Calculated properties

Compound & Case & Method & Remark & Activation barrier from an intermediate [eV] & Transition-state energy relative to the separated reactants [eV] \\
\hline
α-cristobalite SiO2(101) slab with 4.9 single Si–OH groups per square nanometer of surface & reaction Zr-O-H* + SiH3(NiPr2) → Zr-O-SiH3* + HNiPr2 (next cycle's ligand exchange; following O-H* + ZrCl4 → O-ZrCl3* + HCl and then O-ZrCl3* + H2O → O-ZrCl2(OH)* + HCl and then O-ZrCl2(OH)* + H2O → O-ZrCl(OH)2* + HCl and then O-ZrCl(OH)2* + H2O → O-Zr(OH)3* + HCl; the grafted Zr is bonded to one O and one OH of the surface), 1.63 nm² cell & r²SCAN+rVV10 & this method missed its lab check on barriers; a higher saddle may lie on the way & 0.34 & -0.94 \\